| Compound | Space group | Theory | ν of the most intense IR absorption [cm-1] | IIR of the most intense line [km/mol per formula unit] | Volume-normalised total infrared band strength [km/mol per Å³] | Ratio of strongest-line to total infrared intensity (I_max/I_tot) [%] | ω_max(Γ) without LO-TO splitting [cm-1] |
|---|---|---|---|---|---|---|---|
| trigonal As2 Ba2 Cl1 La1 | P-3m1, #164 | r²SCAN | 119 | 1137 | 9.43 | 59 | 175 |
| tetragonal Fe1 Ge1 K2 O4 | I-4, #82 | r2SCAN+U | 702 | 1288 | 32.83 | 32 | 764 |
| AlSBr | Pna21 | r2SCAN+D3 | 500 | 369 | 9.66 | 45 | 599 |
| Cs2CeO3 | Cmc21 | r²SCAN | 250 | 1523 | 30.49 | 35 | 592 |
| Cs2CuO2 | Immm | r2SCAN+U | 753 | 417 | 7.48 | 43 | 753 |